Simulation summary

1. monoclinic P21/c ZrO<sub>2</sub> with 6.25% cation-site Ca doping and 3.12% of O sites vacant for charge compensation, in-plane cell vectors of the polar phase's (001) plane scaled by 0% biaxial strain, own orientation of lowest energy, one special quasi-random Zr<sub>30</sub>Ca<sub>2</sub>O<sub>62</sub> cell: HSE06 on r2SCAN+rVV10 geometries (remark: not checked against measurements; the polar phase is strongly distorted) ΔE vs. polar Pca21 film -38.8 meV per formula unit